atomic H on Al(CH3)-precovered (5.9 nm⁻²) Al/Ir-terminated IrAl(110), 1.02 nm² surface supercell; rev-vdW-DF2 (remark: this method missed its lab check on clean surfaces); E_form (ref. H2(g)): -0.17 eV; coverage-induced change in adsorption energy from the clean surface (positive if weaker): 0.45 eV
CH2OH adsorbed on Ru(10-15) precovered with 0.6 cymene per nm², 1.69 nm² cell, cymene: p-cymene; optB88-vdW//rev-vdW-DF2 (remark: the same calculation in rev-vdW-DF2 missed its lab check on clean surfaces; the search may have missed a lower arrangement of the layer); formation energy (gas-phase references: CH4, H2O, H2): 0.33 eV
interstitial H near the interface of amorphous Al2O3 on amorphous SiO2, 4.3 Å into the amorphous SiO2 from interface 2, bonded to 1 O at charge +1, bonded to 1 Si at charge -1, Fermi level at the VBM of amorphous Al2O3, against H2 molecules; HISS (remark: one site in one model; its depth differs with its charge; not checked against measurements); defect formation energy in charge state +1: -3.34 eV
NH2 on Cp-precovered Mo(321) (2.4 Cp/nm²), 1.67 nm² surface supercell; optB88-vdW//rev-vdW-DF2 (remark: the same calculation in rev-vdW-DF2 missed its lab check on clean surfaces; the layer rearranges into a lower form than its reference); formation energy relative to NH3(g) and H2(g): -1.44 eV
Al(N(CH3)2)I adsorbed on Al/Cu-terminated η2-CuAl(001) (axes b < c < a); r²SCAN+rVV10//rev-vdW-DF2 (remark: the same calculation in rev-vdW-DF2 missed its lab check); formation energy w.r.t. Al(s) + CH4(g) + NH3(g) + HI(g) + H2(g): -1.26 eV
F interstitial in an amorphous In-Zn mixed oxide (In:Zn = 5:1 by moles of metal), site where it relaxes to a fluoride ion in the -1 charge state, d(F–In) = 2.16, 2.24, 2.27 Å, EF = EC, μ_F = ½E(F2); HISS (remark: a learned potential made the glass; not checked against measurements; one site in one model; includes a lasting rearrangement of the glass); formation energy in charge state -1: -3.55 eV
atomic H adsorbed on Al/Rh-terminated RhAl(110) precovered with 13.8 H per nm², 1.01 nm² surface supercell; rev-vdW-DF2 (remark: this method missed its lab check on clean surfaces); E_form (ref. H2(g)): -0.05 eV; coverage-induced change in adsorption energy from the clean surface (positive if weaker): 0.44 eV
Al(CH3O) adsorbed on Al-terminated D023-ZrAl3(110); r²SCAN+rVV10//rev-vdW-DF2 (remark: the same calculation in rev-vdW-DF2 missed its lab check); formation energy relative to Al(s), CH4(g), H2O(g) and H2(g): -0.09 eV
Hf(CpH)Cp adsorbed on Hf/N-terminated HfN(100); RPBE//rev-vdW-DF2 (remark: the same calculation in rev-vdW-DF2 missed its lab check); ΔEf (vs. Hf(s), CH4(g), H2(g)): 12.29 eV
CH3CO adsorbed on Rh(111) already carrying 11.9 O adatoms per square nanometre, 1.01 nm² surface supercell; optB88-vdW//rev-vdW-DF2 (remark: the same calculation in rev-vdW-DF2 missed its lab check on clean surfaces); formation energy (gas-phase references: CH4, H2O, H2): 2.07 eV; coverage-induced change in adsorption energy from the clean surface (positive if weaker): 0.72 eV
Ti(HCl)(NH2)CpCl2 adsorbed on N/Ti-terminated TiN(100); r²SCAN+rVV10//rev-vdW-DF2 (remark: the same calculation in rev-vdW-DF2 missed its lab check; some starts fell apart, so it may be short-lived); formation energy w.r.t. Ti(s) + CH4(g) + HCl(g) + NH3(g) + H2(g): -0.63 eV
interstitial hydrogen close to the interface of o-HfO2(100) with amorphous SiO2, 2.8 Å into the amorphous SiO2 from interface 2, bonded to 1 O at charge +1, bonded to 1 Hf + 1 Si at charge -1, Fermi level at the VBM of orthorhombic HfO2, against H2 molecules; HSE06 (remark: one site in one model; its depth differs with its charge; not checked against measurements); defect formation energy in charge state +1: -4.01 eV; defect formation energy in charge state -1: 4.64 eV
adsorbed CH3CH2CHC on the Mo–Si-terminated t-MoSi2(110) surface (t = tetragonal); optB88-vdW//rev-vdW-DF2 (remark: the same calculation in rev-vdW-DF2 missed its lab check); formation energy relative to CH4(g) and H2(g): 2.52 eV
interstitial N2 molecule in amorphous In-Ga-Zn oxide (In:Ga:Zn = 2:1:2), void-adjacent site where it sits as molecular N2 in charge state 0, neither N bonded to a metal, EF at the CBM, relative to N2 gas; HSE06 (remark: a learned potential made the glass; not checked against measurements; without dispersion; one site in one model; includes a lasting rearrangement of the glass); formation energy in charge state 0: 1.47 eV
Ir(CH2CHCH2) adsorbate on the Si-terminated (011) surface of IrSi (axis setting b < a < c) precovered with 2.5 Cl atoms per nm², 1.57 nm² surface supercell; r²SCAN+rVV10//rev-vdW-DF2 (remark: the same calculation in rev-vdW-DF2 missed its lab check on clean surfaces); ΔEf (vs. Ir(s), CH4(g), H2(g)): 2.30 eV; coverage-induced change in adsorption energy from the clean surface (positive if weaker): -0.20 eV
H adatom on Ir(211) precovered with 3.7 Si atoms per nm², 1.09 nm² surface supercell; rev-vdW-DF2 (remark: this method missed its lab check on clean surfaces); E_form (ref. H2(g)): -0.70 eV; coverage-induced change in adsorption energy from the clean surface (positive if weaker): 0.07 eV
SiHCl2 adsorbed on Ni/Si-terminated NiSi(111) precovered with 1.3 iPr-amd per nm², 1.54 nm² cell, iPr-amd: N,N'-diisopropylacetamidinate; rev-vdW-DF2 (remark: this method missed its lab check on clean surfaces); formation energy (gas-phase references: HCl, SiH4, H2): -2.60 eV
Ga_Si defect near the interface of Si3N4 with the polar faces of Al0.25Ga0.75N, 4.0 Å into the amorphous Si3N4 from interface 1, the metal face, (0001), of Al0.25Ga0.75N against Si3N4, at a site bonded to 4 N, Fermi level at the VBM of Al0.25Ga0.75N, against α-Ga and Si; HISS (remark: one site in one model; a hybrid's energy for a metal is a doubtful reference; not checked against measurements); defect formation energy in charge state 0: 4.26 eV; defect formation energy in charge state -1: 5.51 eV
missing In atom near the HfO2/InAs(001) interface, In-terminated on the InAs side, 6.7 Å into the InAs from interface 2, the lower cation-terminated (001) face of InAs against HfO2, at a site bonded to 4 As, Fermi level at the VBM of InAs, against tetragonal In; r2SCAN (remark: one site in one model; a broken-symmetry spin state; not checked against measurements); defect formation energy in charge state -1: 3.73 eV
Pt(111) with adsorbed CH3N(CH3)NH; rev-vdW-DF2 (remark: this method missed its lab check); formation energy (gas-phase references: CH4, NH3, H2): 2.10 eV
V_O in a-In-W-Zn-O (In:W:Zn = 3:1:2), mean over sites, Fermi level at the conduction band minimum, against ½O2; HISS (remark: a learned potential made the glass; not checked against measurements; single trapped electrons weren't searched, and may be lower in hybrids); formation energy in charge state +2: 4.77 eV
Al(CH3)2 on γ-TiAl(110), Al-terminated, precovered with Cl (8.8 nm⁻²), 1.37 nm² surface supercell; rev-vdW-DF2 (remark: this method missed its lab check on clean surfaces; the surface itself rearranges; the layer rearranges into a lower form than its reference; the search may have missed a lower arrangement of the layer; may include a further rebuilding of the surface; the layer is metastable); ΔEf (vs. Al(s), CH4(g), H2(g)): 0.60 eV
CH2CHCH2 adsorbed on Ni-terminated δ-Ni2Si(100) (axes b < a < c) precovered with 13.4 Si per nm², 1.05 nm² cell; r²SCAN+rVV10//rev-vdW-DF2 (remark: the same calculation in rev-vdW-DF2 missed its lab check on clean surfaces); formation energy relative to CH4(g) and H2(g): 1.69 eV; coverage-induced change in adsorption energy from the clean surface (positive if weaker): -0.48 eV
oxygen vacancy close to the Si(001)–SiO2 interface in structural model 3, 4.2 Å into a-SiO2 from interface 1, 2 Si neighbors (EF = E_VBM of Si, μ set by O2 molecules); HSE06 (remark: one site in one model; not checked against measurements); defect formation energy in charge state +2: 8.76 eV; defect formation energy in charge state +1: 8.13 eV; defect formation energy in charge state 0: 5.37 eV